First-principles data

According to r2SCAN, Hg substituting for Au in LiAuP2 (space group C2/m) (1 in 12) has a theoretical widest gap near the Fermi level of 0.340 eV and a theoretical gap between filled and empty levels of 0.000 eV.
At the r2SCAN level, AuAg<sub>7</sub>Ca<sub>2</sub>P<sub>4</sub> (space group Pm) shows a density of states within about 0.4 eV of the Fermi level of 0.146 states/eV per atom.
According to PBEsol, CsRb3Br4F4 (space group Amm2) has a shear modulus (Hill average) of 8.06 GPa, a Young's modulus (Hill average) of 21.41 GPa, a highest zone-centre vibration of the computed cell of 293.3 cm⁻¹, an energy of mixing from RbBrF and CsBrF in the I4/mmm structure of 5.057 meV/atom, a Poisson's ratio (Hill average) of 0.329 and a longitudinal speed of sound in a polycrystal of 2.814 km/s.
According to r2SCAN, CuHg2AlSe4 (space group Pmn21) has a formation energy of -0.49 eV per atom.
According to r2SCAN, InCuPd<sub>2</sub> (space group P3m1) has a density of states within about 0.4 eV of the Fermi level of 0.504 states/eV per atom.
According to r2SCAN, the As<sub>P</sub> defect (site 3 of 4) in Ga<sub>7</sub>InP<sub>8</sub> (space group Amm2) (1 of 16 replaced) has a substitution energy of 0.15 eV.
At the HSE06 level, the (100) face of TaSnO<sub>3</sub> (space group C2) (thickness t = 10.3 Å) shows a theoretical band gap of 1.35 eV.
According to PBEsol+DMFT, TiIr2Ga (space group I4/mmm) has a theoretical band gap of 0.00 eV.
At the HISS level, the (110) surface of CrFeCoGa (space group F-43m) (8.0 Å film) (remark: doubtful) shows a work function of 4.77 eV.
According to r²SCAN+D3(BJ), a neutral Br vacancy (next to 1 Cd and 2 Sn) in Cd2SnBr6 (space group C2/m) (36-atom cell, from the pure elements) has a formation energy of 2.90 eV.
According to HISS, the (110) face of VZr<sub>2</sub>Hf<sub>2</sub>N<sub>5</sub> (space group C2/m) (thickness t = 11.9 Å) (remark: doubtful) has a work function of 3.87 eV.
At the r2SCAN level, the (11-20) face of CoIr<sub>3</sub> (space group R-3m) (thickness t = 4.0 Å) shows a density of states within about 0.2 eV of the Fermi level of 1.065 states/eV per atom, a spin polarisation near the Fermi level of -2.87 % and a largest spin moment on one atom of 2.145 μB.
At the PBEsol level, Al<sub>3</sub>Sc<sub>5</sub> (space group I4/mmm) shows a volume of 20.0 Å³ per atom.
At the WC level, Zn<sub>2</sub>GeSiAs<sub>4</sub> (space group I-4) shows a formation energy of -0.10 eV per atom.
At the PBEsol level, SnSi<sub>6</sub>CGe<sub>6</sub> (space group P1) (remark: doubtful: it relaxed to a cell whose proportions differ from the given one's by over 8%) shows a density of states within about 0.4 eV of the Fermi level of 0.093 states/eV per atom.
According to mBEEF, the Mg<sub>Sc</sub> defect (12-fold site) in Pd<sub>4</sub>Sc<sub>5</sub>Si<sub>6</sub> (space group C2/m) (1 of 10 replaced) (remark: doubtful: it includes the strain energy of another functional's geometry) has a substitution energy of 1.68 eV.